DFT results

* TiCo2Al (space group P4/mmm): LDA net spin moment 0.0 μ_B/atom; vs measured: TiCo2Al (L2_1, Fm-3m): saturation moment per atom = 0.177 μB
* GeBi2Se2Te2 (space group I-4m2, #119): r²SCAN heat of formation -0.1 eV atom⁻¹